Calculated properties

With HSE06@PBE, we obtain for the (1 0 0) face of MgTaNbO6 [P42nm] (d_slab = 9.5 Å) an ionization potential of 9.16 eV. Calculations on the (0 1 0) face of lautite (CuAsS) (d_slab = 5.7 Å) with PBE yield an ionization potential of 4.95 eV. With r2SCAN, we obtain for the (1 1 0) face of NaCl-type NaBr (d_slab = 12.5 Å) an ionization potential of 6.26 eV. Calculations on a (11-20) film of MgSnAs2 (about 9 Å thick (on the ordered crystal's own axes), with P for the outermost As) with HSE06 yield an ionization potential of 5.59 eV. Calculations on the (0 1 0) face of SnSi2 [Imm2] (film thickness: 18.6 Å, termination: H) with r2SCAN yield an ionization potential of 4.58 eV. Calculations on a sheet of WMoSe2Te2 [Pmn21] (1 layer) with PBE+D3(BJ) (remark: doubtful) yield an ionization potential of 4.63 eV. With r2SCAN, we obtain for the (11-20) surface of InGaAsBi [R3m] (8.8 Å film) an ionization potential of 4.60 eV. Calculations on a 2D sheet of NaNbCl6 [P21/c] (2 layers thick) with r2SCAN+D3(BJ) yield an ionization potential of 7.97 eV.